First-principles data

We ran r²SCAN on BaCr2S4 (space group Pmmn) and found that its mh* (∥ a) is 4.9 m_e, its hole eff. mass (c direction) is 6.9 m_e and its effective hole mass parallel to b is 32 m_e.
When Li2MgCrF6 (space group P1) is calculated with r2SCAN+U, the hole effective mass mh* at 14° from the b* axis is 12 m_e and the hole effective mass at 3° from [10−1] is 28 m_e.
We ran r²SCAN on KTcF5 (space group C2/c) and found that its mh* (∥ a) is 20 m_e and its effective hole mass parallel to b is 30 m_e.
We ran r²SCAN on langasite-type Ba3Zn3(TeO6)(PO4)2 and found that its effective mass of holes in the a–b plane is 11 m_e and its hole eff. mass (c direction) is 2.0 m_e.